Calculated properties

| Compound | System | Functional | Remark | Initial-state O 1s binding-energy shift (relative to its element's mean in the defect-free film) [eV] | Initial-state O 1s binding-energy shift (relative to the same atom without the defect) [eV] |
|---|---|---|---|---|---|
| low-density amorphous InGaZnO4 (5.24 g/cm³) | O atom (bonded to 2 In and 1 Ga; to 3 In and 1 Ga without the defect; 3.14 Å from the defect) at an O vacancy holding one H (charge -1; as H on metal; the missing O was bonded to 1 In, 2 Ga and 1 Zn; nearest metals Zn at 1.6 Å, In at 2.0 Å, Ga at 2.3 Å, In at 3.2 Å and Ga at 3.4 Å) | DFT (r2SCAN) | not checked against measurements; a learned potential made the glass; it may ionize in a larger cell; metals trap two of the electrons, and in HSE06 such forms are almost never as stable as charge +1; without the cell's charged background, about 0.2 eV higher per unit of positive charge; with the core hole its sign may differ | 0.14 | 0.04 |